compound; space group; case; method; remark; result; experiment
sphalerite-type cadmium(II) selenide; -; (110) slab, 4.3 Å film; r2SCAN+rVV10; -; calculated band gap 2.24 eV; bulk CdSe (sphalerite, F-43m): band gap = 1.7 eV (300 K, direct)
Y-Ru-Au compound Y3Ru2Au; P4/mmm; (110) slab, 4.8 Å film; GGA-PBEsol; -; surface energy 1.28 J/m2; -
Fe3Ga2; R-3m; (10-11) surface, 10.1 Å film; GGA-PBEsol; -; "mean distance to the nearest neighbour 2.423 Å; distance between the film's outermost nuclei 9.227 Å; shortest distance between two atoms 2.389 Å"; -
rubidium cerium selenide (RbCeSe2); R-3m; (11-20) slab, 4.3 Å film; r2SCAN+SOC; -; calculated band gap 0.84 eV; -
1T-titanium disulphide; -; substitutional iron impurity at the titanium site, 25% Fe; rVV10; doubtful: the moment doesn't fit the electron count, so bands are partly filled on this k-mesh; "density of states within about 0.4 eV of the Fermi level 0.455 states/eV per atom; spin polarisation near the Fermi level -47.28 %; net spin moment of the cell 1.853 μB; largest spin moment on one atom 1.628 μB"; -
NbCoGe; F-43m; -; MACE-MPA-0 (machine-learned potential); -; bulk modulus 194 GPa; -
AlSiCN; P3m1; (11-20) surface, 7.7 Å film; HSEsol; -; ionization energy 5.75 eV; -
MAX-phase Hf2AlC; -; (10-10) slab, 11.2 Å film; HSE06 hybrid DFT; -; density of states within about 0.2 eV of the Fermi level 0.374 states/eV per atom; -